* C2 Cr1 Hf4 N3 (I4mm): HSEsol (remark: not the ground state) density of electronic states g(E) within roughly 0.2 eV on either side of the Fermi level 0.169 states/eV per atom, spin polarization near the Fermi level -2.56 %, largest local magnetic moment (spin contribution) 2.573 μ_B
* Ag1 Au1 N2 O6 (P2), P = 8 GPa: LDA effective mass of electrons 1.81 m0
* B1 Fe1 Y1 (P4/nmm), ε_biax = +3% in the (001) plane, all other strains zero: GGA-PBEsol (remark: doubtful) mean distance to the closest neighbouring atom 2.283 angstrom, shortest Y–neighbor distance in the first coordination shell 2.831 angstrom, distance from yttrium to the furthest atom in its first coordination sphere 2.882 angstrom
* As7 Ga1 In6 (R3), in the In6GaP7 lattice: MACE-MPA-0 (machine-learned potential) B0 84 GPa
* K2NiF4-type barium orthostannate: HSE onset of the high-absorption region (α ≥ 10/μm) 5.368 eV, power reflection coefficient at 589 nm 9.956 %, index of refraction n for 589 nm light 1.922, extinction coefficient at 589 nm 0.000, index of refraction n for 193 nm light 2.333, extinction coefficient at 193 nm 0.354
* Cd1 Mg1 Se1 Te1 (P3m1): GW (G0W0 from r²SCAN) theoretical minimum direct band gap 2.208 eV
* Ag3InP2O8 (C2/m): GGA-PBEsol theoretical minimum direct band gap 1.390 eV
* Ba1 La1 Mn2 S5 (P4/mmm), -1.5% (001) biaxial strain: PBEsol+SOC density of electronic states g(E) within roughly 0.2 eV on either side of the Fermi level 0.407 states/eV per atom, largest local magnetic moment (spin contribution) 3.597 μ_B, magnitude of the largest atomic orbital magnetic moment 0.004 μ_B
* Au1 Ba1 F5 (P-1): GGA-PBEsol (remark: doubtful) hole conductivity effective mass (directional harmonic mean) 1.041 m0
* O4 V1 W1 (Pmc21), in the TiVO4 lattice: r²SCAN-L magnetic moment per atom 0.33 μ_B/atom
* europium hydride chloride (EuHCl) (P4/nmm), +1% strain along the [110] axis, no transverse cell relaxation: r²SCAN largest local magnetic moment (spin contribution) 6.808 μ_B, elastic strain energy 0.504 meV per atom, uniaxial tensile stress (negative in compression) 0.857 GPa
* tetragonal mercuric oxide: r²SCAN E_f -0.25 eV per atom; vs experiment: HgO (red, orthorhombic, Pnma): formation enthalpy -0.4701 eV/atom (298.15 K)